Nb5PdRh4 (P4/mmm) by DFT (r2SCAN) → Nb 4d projected DOS at the Fermi level (states/eV per Nb atom) 1.01, Rh 4d projected DOS at the Fermi level (states/eV per Rh atom) 0.43, Pd 4d projected DOS at the Fermi level (states/eV per Pd atom) 0.25
TaVSb4 (Cm) by DFT (r2SCAN) → Ta 5d projected DOS at the Fermi level (states/eV per Ta atom) 0.26, V 3d projected DOS at the Fermi level (states/eV per V atom) 0.41, Sb 5s projected DOS at the Fermi level (states/eV per Sb atom) 0.007, Sb 5p projected DOS at the Fermi level (states/eV per Sb atom) 0.051
Al16Rh3 (Ccce) by DFT (r2SCAN) → Rh 4d projected DOS at the Fermi level (states/eV per Rh atom) 0.14, Al 3p projected DOS at the Fermi level (states/eV per Al atom) 0.15
titanium(IV) telluride (TiTe2) (R-3m) by r2SCAN+rVV10 → Ti 3d projected DOS at the Fermi level (states/eV per Ti atom) 0.95, Te 5s projected DOS at the Fermi level (states/eV per Te atom) 0.007, Te 5p projected DOS at the Fermi level (states/eV per Te atom) 0.11
Al10LaPd2 (Fmmm) by DFT (r2SCAN) → La 5d projected DOS at the Fermi level (states/eV per La atom) 0.54, La 4f projected DOS at the Fermi level (states/eV per La atom) 0.18, Pd 4d projected DOS at the Fermi level (states/eV per Pd atom) 0.14, Al 3p projected DOS at the Fermi level (states/eV per Al atom) 0.22
BPt6Zn2 (Fm-3m) by DFT (r2SCAN) → Pt 5d projected DOS at the Fermi level (states/eV per Pt atom) 0.66, Zn 3d projected DOS at the Fermi level (states/eV per Zn atom) 0.004, B 2p projected DOS at the Fermi level (states/eV per B atom) 0.089
CoNiB (Fmmm) by DFT (r2SCAN) → Co 3d projected DOS at the Fermi level (states/eV per Co atom) 0.74, Ni 3d projected DOS at the Fermi level (states/eV per Ni atom) 0.62, B 2p projected DOS at the Fermi level (states/eV per B atom) 0.16
Al5Cr (R-3c) by DFT (r2SCAN) → Cr 3d projected DOS at the Fermi level (states/eV per Cr atom) 0.95, Al 3p projected DOS at the Fermi level (states/eV per Al atom) 0.14